| Compound | Space group | Case | Functional | Remark | Result |
|---|---|---|---|---|---|
| Ni5Ge3 | #193 | neutral missing Ni atom (VNi) (5-fold site), supercell of 32 atoms | AM05 | - | density of states within about 0.4 eV of the Fermi energy 0.439 states/eV per atom |
| Hf4SSeTe6 | #6 | neutral missing Hf atom (VHf) (site 4 of 4), supercell of 24 atoms | rVV10 | - | density of states within about 0.4 eV of the Fermi energy 0.353 states/eV per atom |
| BaSr2Zn | #12 | Mg-for-Zn substitution (MgZn), site fraction 1/8 | HSE06 | - | density of states within about 0.4 eV of the Fermi energy 0.885 states/eV per atom |
| rhombohedral Ni3C | - | - | r2SCAN+SOC | - | density of states within about 0.4 eV of the Fermi energy 0.581 states/eV per atom |
| TaMoCo5Al | #38 | - | r2SCAN | - | density of states within about 0.4 eV of the Fermi energy 0.801 states/eV per atom |
| Ti5In3 | #193 | neutral missing Ti atom (VTi) (8-fold site), supercell of 32 atoms | r2SCAN-L | - | density of states within about 0.4 eV of the Fermi energy 1.267 states/eV per atom |
| Zr5Cu2In | #139 | - | r2SCAN | - | density of states within about 0.4 eV of the Fermi energy 0.875 states/eV per atom |
| BaMgAu2Ga | #119 | - | mBEEF | - | density of states within about 0.4 eV of the Fermi energy 0.505 states/eV per atom |
| TiTa5Ni2 | #115 | - | r2SCAN | - | density of states within about 0.4 eV of the Fermi energy 0.730 states/eV per atom; isotropic shear modulus μ (Hill approximation) 102.1 GPa; VRH-averaged elastic modulus E 262.4 GPa; C11 413.2 GPa; C12 102.0 GPa; C13 104.3 GPa |
| Ti2OF5 | #44 | Sc-for-Ti substitution (ScTi), site fraction 1/8 | HSE06 | doubtful: the cells may differ in a second way, such as a distortion that only some of them made, so their differences needn't come from the stated change | density of states within about 0.4 eV of the Fermi energy 0.000 states/eV per atom; largest local spin magnetic moment μ_spin 0.764 μ_B |
| CrPd9Ag2 | #123 | Cu-for-Pd substitution (CuPd) (site 1 of 4), site fraction 1/18 | HSE06 | not the ground state | density of states within about 0.4 eV of the Fermi energy 0.516 states/eV per atom; spin polarization ratio near the Fermi energy 45.28 %; M_tot per cell 3.856 μ_B; largest local spin magnetic moment μ_spin 3.571 μ_B |
| LaPdNi3B | #191 | Mn-for-Ni substitution (MnNi), site fraction 1/18 | WC | - | density of states within about 0.4 eV of the Fermi energy 0.505 states/eV per atom; spin polarization ratio near the Fermi energy -9.63 %; M_tot per cell 2.778 μ_B; largest local spin magnetic moment μ_spin 3.026 μ_B |
| Bi2Te3-type In2Te3 | #166 | P-for-In substitution (PIn), site fraction 1/14 | HSE06 | - | density of states within about 0.4 eV of the Fermi energy 0.060 states/eV per atom |
| body-centered cubic V | - | substitutional Co (Co_V), dopant: Co, 12.5% | HSE06 | - | density of states within about 0.4 eV of the Fermi energy 0.893 states/eV per atom |
| Y6Cu6Te2Se | #189 | - | PBEsol | - | density of states within about 0.4 eV of the Fermi energy 0.652 states/eV per atom; energy relative to the composition-weighted average of Y2Cu2Te and Y2Cu2Se in their P-6m2 forms 5.880 meV per atom |
| Sc5Ge3 | #193 | Mo-for-Sc substitution (MoSc) (8-fold site), site fraction 1/20 | r2SCAN | - | density of states within about 0.4 eV of the Fermi energy 0.579 states/eV per atom |